Calculated properties

Compound	System	Theory	Remark	Result
polar orthorhombic (Pca21) HfO2 with Tb on 6.25% of the cation sites and compensating vacancies on 1.56% of the O sites	stress-free, one quasi-random Hf30Tb2O63 cell, uniform polarization reversal through the tetragonal structure	r2SCAN+rVV10	the tetragonal structure is distorted; 4f levels left out	V/N_cation at the transition state 33.58 Å^3; theoretical VBM–CBM gap (at the transition state) 4.31 eV
wurtzite GaN alloyed with Ca and Zr at 16.7% and 16.7% of the cation sites, respectively	(0001) thin film, +2% epitaxial strain, one Ga32Ca8Zr8N48 SQS supercell, lowest unconstrained path found for ferroelectric switching of 48 f.u.	r2SCAN+rVV10	-	V/N_cation at the transition state 26.53 Å^3; c/a ratio in the transition-state geometry 1.528; theoretical VBM–CBM gap (at the transition state) 1.55 eV
ferroelectric orthorhombic (Pca2_1) HfO2 with 3.12% uncompensated oxygen vacancies (per O site)	(111) film, +2% biaxial, Hf32O62 cell, coherent reversal (tetragonal pathway)	r2SCAN+rVV10	the tetragonal structure is distorted	V/N_cation at the transition state 33.58 Å^3; theoretical VBM–CBM gap (at the transition state) 1.68 eV
Al,Ta-codoped polar orthorhombic Hf0.5Zr0.5O2 (Pca2₁) with 6.25% Al and 6.25% Ta on the cation sites	polar-phase (001) in-plane lattice, ε_∥ = -2%, this phase in its lowest-energy epitaxial orientation, single quasirandom Hf14Zr14Al2Ta2O64 supercell	r2SCAN+rVV10	-	volume/cation 33.18 Å^3; mean in-plane stress (tensile positive) 0.7 GPa
HfO2 (polar orthorhombic Pca2₁) doped with Gd on 6.25% of the cation sublattice and charge-balanced by vacancies on 1.56% of O sites	(111) thin film, -1% epitaxial strain, one Hf30Gd2O63 SQS supercell, lowest unconstrained path found for ferroelectric switching of 32 f.u.	r2SCAN+rVV10	4f levels left out	V/N_cation at the transition state 33.79 Å^3; theoretical VBM–CBM gap (at the transition state) 4.12 eV
Hf0.5Zr0.5O2 (polar orthorhombic Pca2₁) doped with Sr on 3.12% of the cation sublattice and charge-balanced by vacancies on 1.56% of O sites	(001) thin film, -1% epitaxial strain, one Zr16Hf15SrO63 SQS supercell, lowest unconstrained path found for ferroelectric switching of 32 f.u.	r2SCAN+rVV10	-	V/N_cation at the transition state 33.46 Å^3; theoretical VBM–CBM gap (at the transition state) 4.20 eV
HfO2 (polar orthorhombic Pca2₁) doped with Ba on 6.25% of the cation sublattice and charge-balanced by vacancies on 3.12% of O sites	(111) thin film, 0% epitaxial strain, one Hf30Ba2O62 SQS supercell, lowest unconstrained path found for ferroelectric switching of 32 f.u.	r2SCAN+rVV10	-	V/N_cation at the transition state 33.64 Å^3; theoretical VBM–CBM gap (at the transition state) 4.47 eV
ZrO2 (polar orthorhombic Pca2₁) doped with Lu on 6.25% of the cation sublattice and charge-balanced by vacancies on 1.56% of O sites	(001) thin film, 0% epitaxial strain, one Zr30Lu2O63 SQS supercell, lowest unconstrained path found for ferroelectric switching of 32 f.u.	r2SCAN+rVV10	-	V/N_cation at the transition state 34.15 Å^3; theoretical VBM–CBM gap (at the transition state) 4.21 eV
magnesium-doped Hf0.25Zr0.75O2, antipolar orthorhombic phase (Pbca), 3.12% of cation sites doped, 1.56% of oxygen sites vacant as compensation	stress-free, Zr24Hf7MgO63 SQS supercell, one configuration	r2SCAN+rVV10	-	volume/cation 33.47 Å^3